At the DFT-PBEsol level, the band of the symmetric Si-C stretch of CH3 bonded to Si (one mode per cell) at the reacting site after the step Si-H* + SiMe3(NMe2) → Si-SiMe3* + HNMe2 on Si0.5Ge0.5(100)-(2×1), with one H on each dimer atom (1.2 nm² cell) (remark: one random arrangement of the alloy; the product may have lower forms) shows a harmonic vibrational frequency of 613 cm-1.
At the DFT-r2SCAN level, Al on Y's site next to Zr on Y's site in cubic Y2O3 (space group Ia-3) (charge -1, C1 symmetry, local vibrational mode: the only one found about its light atoms, mainly a stretch of O-Al) (remark: its lab check passed, but had no case like this; the structure may be metastable in r2SCAN) shows a harmonic frequency of 659 cm-1 and a harmonic vibrational frequency with ¹⁸O substituted for ¹⁶O at an O site 1.82 Å from the defect Al atom of 643 cm-1.
According to DFT-r2SCAN, the Nᵢ–Nᵢ center in 4H-silicon carbide (4H polytype, charge 0, C1 symmetry, further mode above the host's phonon bands: the only one, largest on a C with 4 Si as neighbours) has a harmonic frequency of 987 cm-1.
According to rev-vdW-DF2, the band of the rock of SiH2 bonded to I and O (mixed with the twist of SiH2 bonded to I and O; skeletal bend at SiH2 bonded to I and O; one mode per cell) at the reacting site before the step O-SiH2I* + H2O → O-SiH2(OH)* + HI (earlier: SiH2I2 binds at O-H and loses I as HI) on α-cristobalite SiO₂(101) slab bearing 4.9 single silanols (≡Si-OH) per square nanometer of surface (supercell cross-section 1.6 nm²) (remark: such values missed their lab check in r2SCAN+rVV10) has a harmonic vibrational frequency of 559 cm-1.
At the rev-vdW-DF2 level, the band of the rock of CH3 bonded to Si (mixed with the antisymmetric Si-C stretch of CH3 bonded to Si; the 3rd highest in wavenumber of 3 such; 2 modes per cell) at the reacting site after the step SiMe3(NMe2) → SiMe3* + NMe2* on bare (0001) surface of α-Al₂O₃ (supercell cross-section 1.4 nm²) (remark: such values missed their lab check in r2SCAN+rVV10; the product may have lower forms) shows an ω_harm (intensity-weighted mean) of 705 cm-1.
According to DFT-r2SCAN, the V(N)–B(Si) center in sinoite (disilicon dinitride oxide) (charge 0, C1 symmetry, local vibrational mode: the highest of 2, mainly a stretch of O-B) (remark: its lab check passed, but had no case like this; may lie within the host's longitudinal optical band) has a harmonic frequency of 1241 cm-1, a harmonic wavenumber ν̃ after ¹¹B → ¹⁰B isotope substitution of the defect boron atom of 1273 cm-1 and a harmonic vibrational frequency with ¹⁸O substituted for ¹⁶O at an O site 1.38 Å from the defect B atom of 1226 cm-1.
According to r²SCAN+rVV10, the band of the skeletal bend at Hf bonded to seven O (mixed with the Hf-O stretch of O bonded to C and Hf; antisymmetric Hf-O stretch of O bonded to C and two Hf; one mode per cell) at the reacting site after the step O-H* + Hf(OMe)4 → O-Hf(OMe)3* + MeOH on hydroxylated monoclinic HfO2(-111), with 2.3 terminal OH and 2.3 bridging OH per nm² (1.3 nm² cell) (remark: such values missed their lab check in r2SCAN+rVV10; the product may have lower forms; less sure, as it couples to atoms that were held) has a harmonic vibrational frequency of 469 cm-1 and a harmonic frequency with H replaced by D of 452 cm-1.
At the ωB97X-D3(BJ) level, gaseous TaO(OH)⁺ (doublet, cation of: hydroxooxotantalum) shows a harmonic vibrational wavenumber (mode 1 of 6, in increasing order) of 270 cm-1, a harmonic vibrational wavenumber (mode 2 of 6, in increasing order) of 574 cm-1, a harmonic vibrational wavenumber (mode 3 of 6, in increasing order) of 583 cm-1, a harmonic vibrational wavenumber (mode 4 of 6, in increasing order) of 834 cm-1, a harmonic vibrational wavenumber (mode 5 of 6, in increasing order) of 1103 cm-1 and a harmonic vibrational wavenumber (mode 6 of 6, in increasing order) of 3830 cm-1.
According to HSE06 at r²SCAN's lattice, the Mg(Si)–C(Si) center in beta-silicon nitride (space group P6₃/m) (charge 0, C1 symmetry, local vibrational mode: the 2nd highest of 4 found about its light atoms) (remark: further local modes may be missing) has a harmonic frequency of 1243 cm-1.
According to r²SCAN+rVV10, the band of the bend of CH bonded to two C (mixed with the C-C stretch of CH bonded to two C; the highest in wavenumber of 8 such; 2 modes per cell) at the reacting site after the step aniline → NHPh* + H* (aniline dissociates at a bond to H) on clean Cu(111) (supercell cross-section 0.9 nm²) (remark: such values missed their lab check in r2SCAN+rVV10; the product may have lower forms) has an ω_harm (intensity-weighted mean) of 1479 cm-1 and a harmonic frequency with H replaced by D of 1357 cm-1.
At the rev-vdW-DF2 level, the band of the bend of OH bonded to Ge (3 modes per cell) at the reacting site before the step O-H* + MoO2Cl2 → O-MoO2Cl* + HCl on Ge(100)-2×1 saturated with one OH and one H per dimer (OH groups aligned on one side of the row) (supercell cross-section 1.3 nm²) shows an ω_harm (intensity-weighted mean) of 917 cm-1.
According to DFT-PBEsol, the band of the antisymmetric deformation of CH3 bonded to Si (6 modes per cell) at the reacting site after the step N-H* + SiMe3(NMe2) → N-SiMe3* + HNMe2 on Si(100)-2×1 saturated with one NH₂ and one H per dimer (NH₂ groups aligned on one side of the row) (supercell cross-section 1.2 nm²) (remark: the product may have lower forms) has an ω_harm (intensity-weighted mean) of 1377 cm-1.
According to ωB97X-D3(BJ), gaseous PtBr2 (name: platinum dibromide) has a harmonic vibrational wavenumber (mode 1 of 4, in increasing order) of 46 cm-1, a harmonic vibrational wavenumber (mode 2 of 4, in increasing order) of 46 cm-1, a harmonic vibrational wavenumber (mode 3 of 4, in increasing order) of 259 cm-1 and a harmonic vibrational wavenumber (mode 4 of 4, in increasing order) of 317 cm-1.
According to RPBE at r²SCAN's lattice, the point defect Hᵢ in CuAu-type In₀.₅Ga₀.₅As (In and Ga in alternate (001) planes (the real alloy is mostly random), charge +1, Cs symmetry, local vibrational mode: the highest of 3, mainly a stretch of As-H) (remark: rough, as the stretch pulls hard on its neighbours) has a harmonic vibrational frequency (64-site supercell, single k-point) of 1970 cm-1.
According to DFT-PBEsol, the band of the umbrella of GeH3 bonded to Si (one mode per cell) at the reacting site after the step GeH4(g) → GeH3* + H* (at the two atoms of one dimer (bare Si and bare Si)) on clean Si0.75Ge0.25(001)-2×1 (2.4 nm² cell) (remark: the product may have lower forms) has a harmonic vibrational frequency of 736 cm-1.
At the DFT-r2SCAN level, the Hᵢ–Cᵢ center in cubic diamond (carbon) (charge -1, Cs symmetry, local vibrational mode: the 4th highest of 7 found about its light atoms, a bend or wag of H across its bond to C) shows a harmonic frequency of 1738 cm-1.
According to ωB97X-D3(BJ), gaseous PbBr2⁻ (doublet, anion of: lead dibromide) has a harmonic vibrational wavenumber (mode 1 of 3, in increasing order) of 51 cm-1, a harmonic vibrational wavenumber (mode 2 of 3, in increasing order) of 169 cm-1 and a harmonic vibrational wavenumber (mode 3 of 3, in increasing order) of 182 cm-1.
At the RPBE at r²SCAN's lattice level, the Hᵢ–V(Ga) center in IGZO (InGaZnO₄) (space group P2/m) (Ga and Zn ordered in rows, charge -2, Cs symmetry, local vibrational mode: the 3rd highest of 3, a bend or wag of H across its bond to O) shows a harmonic frequency of 816 cm-1.
According to PBEsol at r²SCAN's lattice, the point defect Hᵢ in rhombohedral lanthanum aluminate (charge +1, C1 symmetry, local vibrational mode: the 3rd highest of 3, a bend or wag of H across its bond to O) has a harmonic frequency of 1030 cm-1.
At the DFT-r2SCAN level, Al on Hf's site next to interstitial H in HfZrO4 (space group Pc) (polar orthorhombic phase, Hf and Zr in alternate (001) planes, charge -2, C1 symmetry, local vibrational mode: the highest of 3) shows a harmonic frequency of 1550 cm-1, a harmonic vibrational frequency (96-site supercell, single k-point) of 1537 cm-1 and a harmonic frequency with the defect's H replaced by D of 1110 cm-1.
At the ωB97X-D3(BJ) level, gaseous CFBrI⁻ (singlet, anion of: bromofluoroiodomethyl radical) shows a harmonic vibrational wavenumber (mode 1 of 6, in increasing order) of 102 cm-1, a harmonic vibrational wavenumber (mode 2 of 6, in increasing order) of 194 cm-1, a harmonic vibrational wavenumber (mode 3 of 6, in increasing order) of 271 cm-1, a harmonic vibrational wavenumber (mode 4 of 6, in increasing order) of 459 cm-1, a harmonic vibrational wavenumber (mode 5 of 6, in increasing order) of 518 cm-1 and a harmonic vibrational wavenumber (mode 6 of 6, in increasing order) of 978 cm-1.
According to rev-vdW-DF2, the band of the N-C stretch of CH3 bonded to N (the 3rd highest in wavenumber of 3 such; 2 modes per cell) at the reacting site after the step N-H* + Hf(NEtMe)4 → N-Hf(NEtMe)3* + HNEtMe on (NH₂ + H)/AlN(101̄0) at full coverage (one NH₂ atop each surface Al, one H atop each surface N) (supercell cross-section 0.9 nm²) (remark: the product may have lower forms) has an ω_harm (intensity-weighted mean) of 972 cm-1.
At the ωB97X-D3(BJ) level, gaseous BFCl2⁺ (doublet, cation of: dichlorofluoroborane) shows a harmonic vibrational wavenumber (mode 1 of 6, in increasing order) of 248 cm-1, a harmonic vibrational wavenumber (mode 2 of 6, in increasing order) of 316 cm-1, a harmonic vibrational wavenumber (mode 3 of 6, in increasing order) of 448 cm-1, a harmonic vibrational wavenumber (mode 4 of 6, in increasing order) of 593 cm-1, a harmonic vibrational wavenumber (mode 5 of 6, in increasing order) of 702 cm-1 and a harmonic vibrational wavenumber (mode 6 of 6, in increasing order) of 1553 cm-1.
At the ωB97X-D3(BJ) level, gaseous XeF3 (name: xenon trifluoride) shows a harmonic vibrational wavenumber (mode 1 of 6, in increasing order) of 84 cm-1, a harmonic vibrational wavenumber (mode 2 of 6, in increasing order) of 196 cm-1, a harmonic vibrational wavenumber (mode 3 of 6, in increasing order) of 222 cm-1, a harmonic vibrational wavenumber (mode 4 of 6, in increasing order) of 226 cm-1, a harmonic vibrational wavenumber (mode 5 of 6, in increasing order) of 563 cm-1 and a harmonic vibrational wavenumber (mode 6 of 6, in increasing order) of 599 cm-1.